According to PBE0@PBE, trigonal In₂SeS [P3m1, trigonal] (pressure: 4.5 GPa) has a calculated lowest direct bandgap of 2.096 eV.

At the PW91 level, Mg2STe [P-4m2] shows a calculated lowest direct bandgap of 1.961 eV.

At the revPBE+D3(BJ) level, chalcopyrite CuGaSe2 [I-42d] (+1% uniaxial strain along [110], other dimensions held) (remark: doubtful: the gap is so narrow that the bands may be crossed or inverted) shows a calculated lowest direct bandgap of 0.133 eV. In the lab, unstrained CuGaSe2 (I-42d) shows a band gap of 1.68 eV (bulk).

According to PBE0@PBE, hexagonal cadmium sulfide CdS [P6₃mc, hexagonal] has a calculated lowest direct bandgap of 2.607 eV. In experiments on CdS (zincblende, F-43m), the band gap is 2.4 eV (300 K, direct).